Relaxed structures from a DFT study of C on S's site in free-standing monolayer WS2 (2H) under 2% biaxial compression

They can include metastable forms and reference structures, such as a clean host or a free molecule. Learned potentials proposed many of the starting structures, and made any amorphous part.

A slab (CS71W36, charge +2), relaxed in r2SCAN+rVV10:
108
Lattice="18.6395 0 0 -9.3197 16.1423 0 0 0 19" pbc="T T F"
S -0.003 1.795 7.816
S 3.149 1.786 7.929
S 15.499 1.775 7.944
S -1.555 4.523 7.944
S 1.56 4.508 7.945
S -7.738 15.212 7.929
S 7.748 15.227 7.946
S 6.231 1.79 7.987
S 9.318 1.796 7.999
S 12.414 1.793 7.991
S 4.665 4.492 7.986
S 7.774 4.489 8.003
S 10.869 4.482 8.004
S 13.97 4.489 7.985
S -3.113 7.184 7.991
S -0.001 7.204 7.974
S 3.117 7.187 7.994
S 6.216 7.174 8.007
S 9.316 7.176 8.009
S 12.425 7.178 8.004
S -4.663 9.864 7.999
S -1.55 9.873 7.996
S 1.556 9.867 7.999
S 4.658 9.865 8.004
S 7.768 9.862 8.007
S 10.872 9.856 8.003
S -6.201 12.541 7.987
S -3.098 12.544 7.991
S 6.207 12.539 7.994
S 9.315 12.546 7.986
S -0.001 12.555 7.997
S 3.106 12.551 7.999
S -4.638 15.233 7.969
S -1.54 15.243 7.991
S 1.548 15.238 7.996
S 4.634 15.231 7.974
W 0.021 0.012 9.479
W 3.107 0 9.526
W -1.549 2.688 9.488
W 1.553 2.666 9.479
W 0.002 5.398 9.541
W 6.198 16.131 9.541
W 9.323 0.002 9.585
W 12.422 -0.001 9.576
W 4.66 2.686 9.554
W 7.765 2.691 9.586
W 10.872 2.685 9.587
W 13.986 2.685 9.559
W -3.099 5.377 9.559
W 3.091 5.379 9.561
W 6.213 5.375 9.586
W 9.323 5.383 9.595
W 12.426 5.381 9.585
W -4.656 8.074 9.587
W -1.555 8.075 9.576
W 1.554 8.068 9.578
W 4.663 8.075 9.591
W 7.764 8.072 9.597
W 10.872 8.066 9.595
W -6.215 10.762 9.586
W -3.107 10.757 9.585
W 0.004 10.765 9.586
W 3.105 10.762 9.59
W 6.211 10.757 9.591
W 9.325 10.764 9.586
W -4.651 13.449 9.569
W 1.552 13.446 9.586
W -7.763 13.454 9.554
W -1.555 13.452 9.582
W 4.663 13.452 9.578
W 7.76 13.465 9.561
W -3.1 16.135 9.569
C -0.02 1.804 10.404
S 3.071 1.784 11.11
S 15.573 1.782 11.116
S 1.522 4.436 11.109
S -1.523 4.455 11.116
S -7.777 15.28 11.11
S -4.676 15.254 11.141
S 7.792 15.296 11.109
S 6.2 1.785 11.156
S 9.317 1.793 11.175
S 12.442 1.793 11.162
S 4.64 4.472 11.152
S 7.765 4.482 11.177
S 10.879 4.478 11.176
S 13.994 4.475 11.154
S -3.099 7.161 11.162
S -0.003 7.167 11.156
S 3.102 7.162 11.164
S 6.209 7.166 11.179
S 9.317 7.175 11.184
S 12.434 7.172 11.176
S -4.662 9.867 11.175
S -1.55 9.863 11.17
S 1.552 9.857 11.172
S 4.656 9.867 11.181
S 7.771 9.873 11.179
S 10.874 9.867 11.177
S -6.213 12.57 11.156
S -3.109 12.555 11.168
S -0.004 12.557 11.174
S 3.112 12.559 11.172
S 6.221 12.565 11.164
S 9.32 12.578 11.152
S -1.554 15.247 11.168
S 1.556 15.242 11.17
S 4.665 15.251 11.156

A slab (CS71W36, charge +2, net moment 2 μB), relaxed in r2SCAN+rVV10:
108
Lattice="18.6395 0 0 -9.3197 16.1423 0 0 0 19" pbc="T T F"
S 0 1.793 7.814
S 3.141 1.783 7.938
S 15.499 1.782 7.939
S -1.561 4.519 7.938
S 1.561 4.52 7.938
S -7.739 15.221 7.938
S 7.739 15.221 7.938
S 6.23 1.793 7.991
S 9.321 1.795 8.003
S 12.411 1.793 7.992
S 4.669 4.489 7.986
S 7.771 4.486 8.006
S 10.87 4.486 8.007
S 13.972 4.489 7.987
S -3.114 7.188 7.991
S 0 7.203 7.973
S 3.115 7.188 7.991
S 6.218 7.177 8.006
S 9.32 7.174 8.011
S 12.423 7.177 8.007
S -4.661 9.864 8.003
S -1.554 9.873 7.997
S 1.555 9.873 7.997
S 4.661 9.864 8.003
S 7.767 9.86 8.007
S 10.874 9.86 8.007
S -6.205 12.542 7.991
S -3.1 12.549 7.997
S 3.101 12.55 7.998
S 6.205 12.542 7.992
S 9.32 12.545 7.987
S 0 12.555 7.999
S -4.635 15.231 7.972
S -1.545 15.242 7.997
S 1.546 15.242 7.998
S 4.635 15.231 7.974
W 0 0.01 9.48
W -1.544 2.685 9.481
W 1.545 2.686 9.48
W 0.001 5.392 9.536
W -6.202 16.136 9.535
W 6.204 16.136 9.536
W 9.32 0.001 9.588
W 12.424 -0.002 9.576
W 4.655 2.683 9.557
W 7.768 2.689 9.589
W 10.873 2.689 9.59
W 13.986 2.682 9.559
W -3.096 5.38 9.559
W 3.098 5.38 9.557
W 6.212 5.38 9.587
W 9.32 5.382 9.598
W 12.429 5.38 9.588
W -4.659 8.073 9.59
W -1.553 8.074 9.576
W 1.554 8.074 9.575
W 4.66 8.073 9.59
W 7.768 8.071 9.598
W 10.873 8.071 9.598
W -6.211 10.761 9.59
W -3.107 10.761 9.588
W 0 10.764 9.587
W 3.108 10.761 9.589
W 6.212 10.761 9.59
W 9.32 10.764 9.588
W -7.762 13.46 9.558
W -4.657 13.451 9.575
W -1.551 13.451 9.587
W 1.552 13.451 9.587
W 4.657 13.45 9.576
W 7.763 13.46 9.558
W -3.104 16.141 9.575
C 0.001 1.793 10.403
S 3.061 1.786 11.11
S 15.579 1.786 11.112
S -1.523 4.448 11.111
S 1.525 4.448 11.111
S -7.782 15.289 11.111
S 7.783 15.289 11.111
S 6.199 1.791 11.161
S 9.32 1.792 11.178
S 12.441 1.792 11.163
S 4.641 4.473 11.153
S 7.761 4.481 11.179
S 10.879 4.481 11.179
S 13.999 4.473 11.154
S -3.097 7.162 11.162
S 0.001 7.162 11.152
S 3.098 7.162 11.162
S 6.208 7.17 11.179
S 9.32 7.174 11.186
S 12.432 7.171 11.18
S -4.658 9.865 11.179
S -1.552 9.861 11.172
S 1.552 9.861 11.172
S 4.659 9.865 11.179
S 7.768 9.871 11.179
S 10.873 9.871 11.179
S -6.218 12.569 11.162
S -3.109 12.558 11.171
S 0 12.555 11.176
S 3.109 12.558 11.172
S 6.219 12.569 11.162
S 9.32 12.578 11.154
S -1.557 15.246 11.171
S 1.557 15.246 11.172
S -4.67 15.251 11.151
S 4.671 15.251 11.152

A slab (CS71W36, charge +1, net moment 1 μB), relaxed in r2SCAN+rVV10:
108
Lattice="18.6395 0 0 -9.3197 16.1423 0 0 0 19" pbc="T T F"
S -0.001 1.792 7.816
S 3.14 1.785 7.94
S 15.503 1.781 7.948
S -1.561 4.523 7.94
S 1.564 4.517 7.94
S -7.736 15.218 7.94
S 7.74 15.225 7.948
S 6.231 1.792 7.991
S 9.319 1.794 8.005
S 12.412 1.794 7.994
S 4.666 4.487 7.988
S 7.77 4.487 8.007
S 10.871 4.484 8.008
S 13.971 4.486 7.989
S -3.112 7.188 7.991
S 0 7.201 7.974
S 3.114 7.19 7.991
S 6.218 7.175 8.007
S 9.318 7.173 8.013
S 12.423 7.177 8.007
S -4.662 9.863 8.003
S -1.554 9.875 7.997
S 1.557 9.872 7.998
S 4.66 9.863 8.005
S 7.766 9.862 8.008
S 10.874 9.859 8.007
S -6.204 12.543 7.991
S -3.097 12.549 7.997
S 6.207 12.542 7.994
S 9.318 12.546 7.989
S 0 12.554 8.001
S 3.101 12.552 8
S -4.636 15.231 7.974
S -1.544 15.244 7.998
S 1.548 15.242 8
S 4.634 15.23 7.977
W 0.009 0.013 9.486
W -1.536 2.691 9.486
W 1.539 2.682 9.481
W 0.001 5.389 9.535
W -6.205 16.138 9.535
W 6.198 16.133 9.542
W 9.322 -0.001 9.589
W 12.425 0 9.579
W 4.658 2.68 9.558
W 7.767 2.691 9.59
W 10.871 2.688 9.591
W 13.986 2.681 9.562
W -3.1 5.381 9.559
W 3.097 5.383 9.558
W 6.21 5.378 9.587
W 9.321 5.379 9.597
W 12.43 5.381 9.588
W -4.658 8.07 9.589
W -1.552 8.077 9.575
W 1.553 8.073 9.575
W 4.661 8.07 9.59
W 7.767 8.073 9.597
W 10.871 8.07 9.597
W -6.212 10.763 9.589
W -3.108 10.76 9.587
W 0.002 10.761 9.586
W 3.107 10.763 9.589
W 6.211 10.761 9.591
W 9.322 10.764 9.588
W -4.653 13.449 9.575
W 1.55 13.45 9.588
W 4.66 13.45 9.579
W -7.762 13.456 9.558
W -1.551 13.453 9.586
W 7.761 13.461 9.562
W -3.104 16.14 9.575
C -0.008 1.787 10.412
S 3.06 1.787 11.109
S 15.582 1.786 11.112
S 1.526 4.446 11.109
S -1.525 4.455 11.113
S -0.001 7.161 11.149
S -7.776 15.284 11.112
S -4.671 15.25 11.149
S 7.784 15.29 11.112
S 6.2 1.79 11.161
S 9.318 1.791 11.177
S 12.44 1.793 11.164
S 4.638 4.471 11.152
S 7.76 4.483 11.178
S 10.881 4.481 11.178
S 13.998 4.473 11.155
S -3.095 7.163 11.161
S 3.097 7.164 11.161
S 6.209 7.169 11.178
S 9.318 7.173 11.184
S 12.432 7.172 11.178
S -4.66 9.864 11.175
S -1.552 9.863 11.17
S 1.554 9.859 11.171
S 4.658 9.863 11.177
S 7.768 9.872 11.178
S 10.874 9.87 11.177
S -6.216 12.569 11.16
S -3.107 12.557 11.17
S -0.002 12.553 11.175
S 3.109 12.559 11.172
S 6.22 12.567 11.164
S 9.32 12.576 11.154
S -1.557 15.248 11.171
S 1.558 15.245 11.172
S 4.666 15.249 11.156

A slab (CS71W36, charge +1, net moment 3 μB), relaxed in r2SCAN+rVV10:
108
Lattice="18.6395 0 0 -9.3197 16.1423 0 0 0 19" pbc="T T F"
S 0.001 1.793 7.814
S 3.13 1.789 7.943
S 15.511 1.789 7.943
S -1.56 4.506 7.941
S 1.562 4.506 7.941
S -7.751 15.228 7.943
S 7.752 15.228 7.943
S 6.223 1.794 7.993
S 9.32 1.794 8.006
S 12.417 1.794 7.993
S 4.671 4.49 7.988
S 7.772 4.485 8.008
S 10.869 4.485 8.008
S 13.97 4.49 7.988
S -3.111 7.182 7.993
S 0.001 7.192 7.978
S 3.113 7.182 7.993
S 6.217 7.177 8.008
S 9.32 7.174 8.014
S 12.424 7.177 8.008
S -4.66 9.864 8.006
S -1.554 9.87 8.001
S 1.555 9.87 8.001
S 4.661 9.864 8.006
S 7.766 9.86 8.008
S 10.875 9.86 8.008
S -6.208 12.546 7.993
S 6.209 12.546 7.993
S 9.32 12.543 7.987
S -3.102 12.551 8.001
S 0.001 12.555 8.004
S 3.103 12.551 8.001
S -4.643 15.236 7.978
S -1.547 15.243 8.001
S 1.549 15.243 8.001
S 4.644 15.236 7.978
W 0 0.042 9.488
W 3.107 -0.001 9.539
W 15.534 -0.001 9.539
W -1.516 2.67 9.487
W 1.517 2.671 9.487
W 0.001 5.379 9.538
W 6.212 0 9.578
W 9.32 0 9.591
W 12.429 0 9.578
W 4.652 2.689 9.561
W 7.765 2.688 9.591
W 10.876 2.688 9.591
W 13.989 2.689 9.561
W -3.1 5.373 9.561
W 3.101 5.374 9.561
W 6.213 5.38 9.588
W 9.32 5.381 9.598
W 12.428 5.38 9.588
W -4.657 8.07 9.591
W -1.552 8.069 9.578
W 1.554 8.069 9.578
W 4.658 8.07 9.591
W 7.767 8.071 9.598
W 10.874 8.071 9.598
W -6.212 10.764 9.591
W -3.106 10.761 9.59
W 0.001 10.761 9.589
W 3.107 10.761 9.59
W 6.213 10.764 9.591
W 9.32 10.763 9.588
W -7.769 13.46 9.561
W -4.66 13.453 9.578
W -1.553 13.452 9.589
W 1.554 13.452 9.589
W 4.661 13.453 9.578
W 7.77 13.46 9.561
C 0.001 1.793 10.542
S 3.049 1.795 11.116
S 15.592 1.794 11.116
S -1.524 4.433 11.117
S 1.526 4.433 11.117
S -7.796 15.295 11.117
S 7.797 15.295 11.117
S 6.193 1.793 11.164
S 9.32 1.793 11.178
S 12.447 1.793 11.164
S 4.643 4.474 11.156
S 7.761 4.481 11.179
S 10.88 4.481 11.179
S 13.998 4.474 11.156
S -3.096 7.157 11.163
S 0.001 7.151 11.151
S 3.097 7.157 11.163
S 6.208 7.171 11.179
S 9.32 7.174 11.186
S 12.433 7.171 11.179
S -4.659 9.865 11.178
S -1.551 9.858 11.173
S 1.553 9.858 11.173
S 4.66 9.865 11.178
S 7.767 9.871 11.179
S 10.873 9.871 11.179
S -6.223 12.572 11.164
S -3.111 12.559 11.173
S 0.001 12.555 11.176
S 3.113 12.559 11.173
S 6.224 12.572 11.164
S 9.32 12.575 11.156
S -1.559 15.247 11.173
S 1.56 15.247 11.173
S -4.679 15.257 11.152
S 4.68 15.257 11.152

A slab (CS71W36), relaxed in r2SCAN+rVV10:
108
Lattice="18.6395 0 0 -9.3197 16.1423 0 0 0 19" pbc="T T F"
S 0.001 1.793 7.815
S 3.141 1.782 7.946
S 15.499 1.782 7.946
S -1.56 4.519 7.946
S 1.561 4.519 7.946
S -7.739 15.221 7.947
S 7.74 15.221 7.946
S 6.229 1.792 7.996
S 9.32 1.795 8.009
S 12.411 1.792 7.995
S 4.666 4.487 7.992
S 7.77 4.486 8.011
S 10.871 4.486 8.011
S 13.975 4.487 7.992
S -3.112 7.188 7.995
S 0.001 7.202 7.978
S 3.113 7.188 7.995
S 6.217 7.176 8.011
S 9.32 7.174 8.017
S 12.424 7.176 8.011
S -4.66 9.864 8.009
S -1.554 9.873 8.002
S 1.555 9.873 8.002
S 4.662 9.864 8.009
S 7.767 9.861 8.011
S 10.873 9.861 8.011
S -6.203 12.542 7.996
S -3.099 12.549 8.002
S 3.1 12.549 8.002
S 6.204 12.542 7.995
S 9.32 12.548 7.992
S 0.001 12.555 8.006
S -4.635 15.231 7.978
S -1.545 15.242 8.002
S 1.546 15.242 8.002
S 4.636 15.231 7.978
W 0.001 0.02 9.487
W -1.535 2.68 9.487
W 1.536 2.68 9.487
W 0.001 5.392 9.539
W -6.203 16.136 9.539
W 6.204 16.136 9.539
W 9.32 -0.001 9.592
W 4.658 2.681 9.562
W 7.766 2.689 9.593
W 10.874 2.689 9.593
W 13.983 2.681 9.562
W -3.097 5.383 9.562
W 3.098 5.383 9.562
W 6.21 5.378 9.591
W 9.32 5.38 9.6
W 12.431 5.378 9.591
W -4.658 8.071 9.593
W -1.552 8.075 9.579
W 1.553 8.075 9.579
W 4.66 8.071 9.593
W 7.767 8.071 9.6
W 10.874 8.071 9.6
W -6.212 10.762 9.593
W -3.106 10.762 9.592
W 0.001 10.762 9.59
W 3.107 10.761 9.592
W 6.214 10.762 9.593
W 9.32 10.766 9.591
W -4.655 13.45 9.579
W -7.759 13.458 9.562
W -1.552 13.451 9.59
W 1.553 13.451 9.59
W 4.657 13.45 9.579
W 7.76 13.458 9.562
W -3.103 16.14 9.579
W 3.104 16.14 9.579
C 0.001 1.793 10.42
S 3.062 1.785 11.112
S 15.579 1.786 11.112
S -1.523 4.449 11.112
S 1.525 4.449 11.112
S -7.782 15.288 11.112
S 7.783 15.288 11.112
S 6.2 1.79 11.165
S 9.32 1.792 11.178
S 12.441 1.79 11.165
S 4.639 4.471 11.155
S 7.76 4.481 11.18
S 10.88 4.481 11.18
S 14.002 4.471 11.155
S -3.096 7.163 11.165
S 0.001 7.163 11.153
S 3.097 7.164 11.165
S 6.208 7.17 11.18
S 9.32 7.174 11.185
S 12.433 7.17 11.18
S -4.658 9.865 11.178
S -1.552 9.861 11.174
S 1.553 9.861 11.174
S 4.66 9.865 11.178
S 7.768 9.872 11.18
S 10.873 9.872 11.18
S -6.217 12.569 11.165
S -3.109 12.558 11.174
S 0.001 12.555 11.176
S 3.11 12.558 11.174
S 6.218 12.569 11.165
S 9.32 12.58 11.155
S -1.556 15.246 11.174
S 1.558 15.246 11.174
S -4.669 15.251 11.153
S 4.67 15.251 11.153

A slab (CS71W36, net moment 2 μB), relaxed in r2SCAN+rVV10:
108
Lattice="18.6395 0 0 -9.3197 16.1423 0 0 0 19" pbc="T T F"
S 0.002 1.791 7.816
S 15.514 1.792 7.944
S -1.565 4.505 7.936
S 1.565 4.512 7.932
S 7.746 15.224 7.939
S 3.122 1.789 7.954
S 6.222 1.794 7.996
S 9.321 1.793 8.01
S 12.416 1.793 7.994
S 4.672 4.486 7.988
S 7.771 4.483 8.011
S 10.871 4.485 8.011
S 13.971 4.487 7.991
S -3.112 7.184 7.991
S 0 7.191 7.977
S 3.112 7.183 7.99
S 6.218 7.177 8.007
S 9.322 7.172 8.015
S 12.423 7.175 8.009
S -4.66 9.863 8.008
S -1.556 9.871 8
S 1.554 9.873 7.998
S 4.662 9.864 8.004
S 7.766 9.859 8.007
S 10.875 9.861 8.01
S -6.21 12.548 7.996
S 6.209 12.547 7.993
S 9.322 12.542 7.987
S -3.103 12.554 8.004
S 0 12.556 8.005
S 3.1 12.552 8
S -7.751 15.233 7.953
S -4.642 15.236 7.979
S -1.551 15.245 8.006
S 1.548 15.246 8.004
S 4.644 15.237 7.978
W -0.014 0.042 9.493
W -1.512 2.677 9.482
W 1.506 2.689 9.488
W 0.003 5.371 9.531
W -6.205 16.135 9.545
W 6.218 16.139 9.537
W 6.208 0.002 9.582
W 9.319 -0.001 9.593
W 12.43 0.002 9.579
W 4.653 2.688 9.564
W 7.766 2.687 9.593
W 10.877 2.689 9.593
W 13.988 2.683 9.562
W -3.097 5.377 9.559
W 3.103 5.373 9.557
W 6.211 5.382 9.588
W 9.32 5.378 9.599
W 12.43 5.38 9.589
W -4.657 8.068 9.591
W -1.553 8.07 9.575
W 1.552 8.073 9.573
W 4.658 8.069 9.587
W 7.768 8.07 9.597
W 10.874 8.071 9.599
W -6.211 10.764 9.592
W -3.107 10.762 9.591
W 0 10.76 9.587
W 3.107 10.761 9.587
W 6.213 10.764 9.588
W 9.319 10.763 9.588
W -7.771 13.458 9.564
W -4.662 13.455 9.581
W -1.552 13.451 9.591
W 1.553 13.452 9.589
W 4.658 13.452 9.576
W 7.773 13.458 9.56
C 0.015 1.776 10.54
S 3.042 1.798 11.112
S 15.599 1.796 11.11
S -1.523 4.432 11.112
S 1.527 4.442 11.119
S 0.001 7.147 11.142
S -7.798 15.295 11.117
S 4.682 15.256 11.149
S 7.79 15.288 11.122
S 6.193 1.795 11.167
S 9.321 1.792 11.179
S 12.447 1.792 11.166
S 4.642 4.475 11.154
S 7.759 4.481 11.179
S 10.881 4.481 11.18
S 14.002 4.472 11.153
S -3.094 7.158 11.162
S 3.095 7.158 11.158
S 6.208 7.172 11.177
S 9.321 7.173 11.184
S 12.433 7.17 11.179
S -4.658 9.863 11.177
S -1.552 9.857 11.17
S 1.553 9.858 11.169
S 4.66 9.864 11.173
S 7.765 9.87 11.177
S 10.873 9.872 11.178
S -6.225 12.571 11.165
S -3.111 12.559 11.173
S 0.002 12.553 11.175
S 3.111 12.558 11.171
S 6.223 12.572 11.16
S 9.319 12.573 11.156
S -1.561 15.248 11.174
S 1.561 15.248 11.172
S -4.676 15.254 11.159

A slab (CS71W36), relaxed in HSE06:
108
Lattice="18.5744 0 0 -9.2872 16.0859 0 0 0 19" pbc="T T F"
S 0 1.787 7.826
S 3.132 1.776 7.943
S 15.442 1.776 7.943
S -1.556 4.505 7.943
S 1.556 4.506 7.943
S -7.711 15.166 7.943
S 7.711 15.166 7.943
S 6.207 1.786 7.993
S 9.287 1.789 8.007
S 12.367 1.786 7.993
S 4.65 4.472 7.99
S 7.742 4.47 8.009
S 10.832 4.47 8.009
S 13.924 4.472 7.99
S 9.287 7.149 8.015
S -3.102 7.163 7.993
S 0 7.178 7.976
S 3.103 7.164 7.993
S 6.195 7.151 8.009
S 12.38 7.151 8.009
S -4.645 9.829 8.007
S -1.549 9.839 7.999
S 1.549 9.839 7.999
S 4.645 9.829 8.006
S 7.74 9.826 8.009
S 10.835 9.826 8.009
S -6.182 12.498 7.993
S -3.089 12.506 7.999
S 0 12.511 8.003
S 3.089 12.506 7.999
S 6.182 12.498 7.993
S 9.287 12.504 7.99
S -4.619 15.178 7.976
S -1.54 15.189 7.999
S 1.54 15.189 7.999
S 4.619 15.178 7.976
W 0 0.013 9.479
W -1.536 2.674 9.479
W 1.537 2.674 9.479
W 0 5.373 9.531
W -6.182 16.08 9.531
W 6.182 16.08 9.531
W 9.287 -0.001 9.584
W 4.642 2.672 9.555
W 7.739 2.68 9.586
W 10.836 2.68 9.586
W 13.933 2.672 9.555
W -3.087 5.364 9.555
W 3.087 5.365 9.555
W 6.188 5.36 9.584
W 9.287 5.361 9.593
W 12.386 5.36 9.584
W -4.643 8.043 9.586
W -1.548 8.047 9.571
W 1.548 8.047 9.571
W 4.643 8.043 9.586
W 7.739 8.043 9.593
W 10.836 8.043 9.593
W -6.191 10.725 9.586
W -3.095 10.724 9.584
W 0 10.725 9.582
W 3.095 10.724 9.584
W 6.191 10.725 9.586
W 9.287 10.728 9.584
W -7.732 13.411 9.555
W -4.64 13.403 9.571
W -1.547 13.404 9.583
W 1.547 13.404 9.582
W 4.64 13.403 9.571
W 7.733 13.411 9.555
W -3.092 16.084 9.572
W 3.092 16.084 9.571
C 0 1.787 10.403
S 3.053 1.779 11.101
S 15.522 1.779 11.101
S -1.519 4.435 11.101
S 1.519 4.435 11.101
S 4.623 4.456 11.144
S 13.952 4.456 11.144
S 0 7.138 11.14
S 9.287 12.535 11.144
S -7.754 15.234 11.101
S -4.654 15.198 11.14
S 4.654 15.198 11.14
S 7.754 15.234 11.101
S 6.178 1.784 11.153
S 9.287 1.786 11.167
S 12.397 1.784 11.153
S 7.733 4.466 11.169
S 10.842 4.465 11.169
S -3.086 7.139 11.153
S 3.086 7.139 11.153
S 6.186 7.145 11.169
S 9.287 7.149 11.174
S 12.389 7.145 11.169
S -4.642 9.831 11.166
S -1.546 9.826 11.161
S 1.547 9.826 11.161
S 4.643 9.831 11.166
S 7.74 9.837 11.168
S 10.834 9.837 11.169
S -6.196 12.525 11.153
S -3.098 12.514 11.161
S 0 12.511 11.164
S 3.099 12.514 11.161
S 6.196 12.525 11.153
S -1.552 15.193 11.161
S 1.552 15.193 11.161

A slab (CS71W36, charge -1, net moment 1 μB), relaxed in r2SCAN+rVV10:
108
Lattice="18.6395 0 0 -9.3197 16.1423 0 0 0 19" pbc="T T F"
S 0.001 1.793 7.811
S 3.13 1.788 7.945
S 15.51 1.788 7.946
S -1.56 4.506 7.946
S 1.561 4.507 7.947
S -7.75 15.228 7.946
S 7.751 15.227 7.946
S 6.224 1.792 7.997
S 9.32 1.794 8.014
S 12.417 1.792 7.998
S 4.668 4.488 7.993
S 7.77 4.485 8.016
S 10.871 4.485 8.016
S 13.972 4.488 7.994
S -3.11 7.183 7.998
S 0.001 7.193 7.982
S 3.111 7.184 7.998
S 6.216 7.176 8.016
S 9.32 7.174 8.022
S 12.425 7.176 8.016
S -4.66 9.864 8.014
S -1.553 9.87 8.008
S 1.555 9.871 8.008
S 4.661 9.864 8.014
S 7.766 9.861 8.016
S 10.874 9.861 8.016
S -6.206 12.546 7.998
S 6.208 12.547 7.998
S 9.32 12.545 7.993
S -3.101 12.551 8.008
S 0.001 12.555 8.012
S 3.102 12.551 8.008
S -4.643 15.235 7.981
S -1.547 15.242 8.008
S 1.548 15.243 8.008
S 4.644 15.236 7.982
W 0.001 0.047 9.489
W 3.107 0 9.538
W 15.534 0 9.539
W -1.511 2.666 9.489
W 1.513 2.666 9.489
W 0 5.38 9.539
W 6.212 -0.001 9.582
W 9.32 -0.001 9.596
W 12.429 -0.001 9.582
W 4.653 2.686 9.563
W 7.764 2.688 9.596
W 10.877 2.688 9.596
W 13.988 2.686 9.564
W -3.098 5.376 9.564
W 3.1 5.376 9.564
W 6.21 5.378 9.593
W 9.32 5.379 9.604
W 12.43 5.379 9.594
W -4.656 8.069 9.596
W -1.551 8.07 9.582
W 1.552 8.07 9.582
W 4.657 8.069 9.596
W 7.766 8.071 9.605
W 10.875 8.072 9.604
W -6.212 10.765 9.596
W -3.105 10.761 9.596
W 0.001 10.761 9.595
W 3.107 10.762 9.596
W 6.214 10.765 9.596
W 9.32 10.765 9.594
W -7.766 13.46 9.563
W -4.659 13.453 9.582
W -1.553 13.451 9.595
W 1.554 13.452 9.595
W 4.661 13.454 9.582
W 7.767 13.46 9.564
C 0.001 1.793 10.541
S 3.047 1.794 11.116
S 15.594 1.794 11.116
S -1.523 4.431 11.116
S 1.525 4.431 11.116
S -7.796 15.297 11.115
S 7.798 15.297 11.116
S 6.192 1.792 11.167
S 9.32 1.793 11.181
S 12.449 1.792 11.167
S 4.639 4.471 11.157
S 7.759 4.48 11.183
S 10.881 4.48 11.183
S 14.002 4.471 11.157
S -3.094 7.156 11.167
S 0.001 7.15 11.153
S 3.095 7.156 11.167
S 6.207 7.169 11.183
S 9.32 7.174 11.189
S 12.434 7.17 11.183
S -4.659 9.865 11.181
S -1.551 9.857 11.177
S 1.553 9.857 11.177
S 4.66 9.865 11.181
S 7.767 9.873 11.183
S 10.873 9.873 11.183
S -6.222 12.574 11.167
S -3.112 12.559 11.177
S 0.001 12.555 11.181
S 3.113 12.56 11.177
S 6.224 12.574 11.167
S 9.321 12.58 11.157
S -1.56 15.248 11.176
S 1.561 15.248 11.177
S -4.68 15.257 11.152
S 4.681 15.257 11.153

A slab (CS71W36, charge -1, net moment 1 μB), relaxed in HSE06:
108
Lattice="18.5744 0 0 -9.2872 16.0859 0 0 0 19" pbc="T T F"
S 0 1.787 7.821
S 3.119 1.782 7.949
S 15.456 1.781 7.949
S -1.554 4.491 7.949
S 1.555 4.491 7.949
S -7.723 15.175 7.949
S 7.723 15.174 7.949
S 6.201 1.786 7.999
S 9.287 1.788 8.014
S 12.374 1.786 7.999
S 4.651 4.473 7.995
S 7.742 4.469 8.015
S 10.833 4.469 8.016
S 13.924 4.472 7.995
S 9.287 7.149 8.021
S -3.099 7.157 7.999
S 0 7.167 7.984
S 3.1 7.158 7.999
S 6.194 7.151 8.015
S 12.381 7.151 8.015
S -4.644 9.83 8.014
S -1.548 9.836 8.008
S 1.549 9.836 8.008
S 4.644 9.83 8.014
S 7.739 9.827 8.016
S 10.836 9.828 8.016
S -6.186 12.504 7.999
S -3.091 12.508 8.008
S 0 12.511 8.012
S 3.092 12.508 8.009
S 6.186 12.504 7.999
S 9.287 12.503 7.995
S -4.628 15.183 7.984
S -1.542 15.19 8.008
S 1.543 15.19 8.009
S 4.628 15.183 7.985
W 0 0.045 9.488
W 3.095 0.001 9.537
W 15.479 0 9.538
W -1.508 2.658 9.488
W 1.509 2.659 9.488
W 0 5.361 9.537
W 6.19 -0.001 9.579
W 9.287 -0.001 9.592
W 12.385 -0.001 9.579
W 4.636 2.677 9.561
W 7.736 2.679 9.592
W 10.839 2.679 9.592
W 13.939 2.677 9.562
W -3.088 5.357 9.561
W 3.089 5.357 9.561
W 6.188 5.36 9.589
W 9.287 5.36 9.599
W 12.387 5.36 9.589
W -4.64 8.041 9.591
W -1.546 8.042 9.578
W 1.547 8.042 9.578
W 4.641 8.041 9.591
W 7.738 8.044 9.599
W 10.837 8.044 9.599
W -6.191 10.728 9.592
W -3.095 10.724 9.592
W 0 10.724 9.591
W 3.096 10.724 9.592
W 6.192 10.728 9.592
W 9.287 10.728 9.589
W -7.74 13.414 9.562
W -4.644 13.407 9.579
W -1.548 13.405 9.591
W 1.548 13.405 9.591
W 4.644 13.407 9.579
W 7.74 13.413 9.562
C 0 1.787 10.54
S 3.037 1.789 11.11
S 15.538 1.788 11.11
S -1.519 4.416 11.11
S 1.519 4.417 11.11
S 4.623 4.456 11.149
S 13.952 4.456 11.149
S 0 7.126 11.145
S 9.288 12.535 11.15
S -7.77 15.243 11.11
S -4.664 15.204 11.145
S 4.664 15.204 11.146
S 7.77 15.243 11.11
S 6.17 1.786 11.159
S 9.287 1.787 11.172
S 12.404 1.787 11.159
S 7.732 4.465 11.173
S 10.842 4.465 11.173
S -3.084 7.131 11.158
S 3.085 7.131 11.158
S 6.185 7.145 11.173
S 9.287 7.149 11.179
S 12.39 7.145 11.173
S -4.643 9.83 11.171
S -1.547 9.823 11.168
S 1.547 9.823 11.168
S 4.643 9.83 11.172
S 7.74 9.838 11.174
S 10.835 9.838 11.173
S -6.201 12.53 11.159
S -3.101 12.516 11.168
S 0 12.511 11.171
S 3.102 12.516 11.168
S 6.202 12.53 11.159
S -1.555 15.195 11.168
S 1.555 15.195 11.168
